Calculated properties

Crystal, Case, Method, Ta–O distance to the leaving group [angstrom], new Ta–F bond length [angstrom], Angle θ between the newly formed bond and the bond to the leaving group (LG) [°]
aqueous Ta–O cleavage intermediate of TaO(OH)2-OTaO(OH)2 (cluster model for Ta2O5) with HF as the attacking reagent, "1 further explicit water, etchant at 1 mol/L, a path on which the metal first binds the new group; at this point: with the bond whole and a new group other than water on the metal", B3LYP-D4/C-PCM, 1.993, 1.967, 85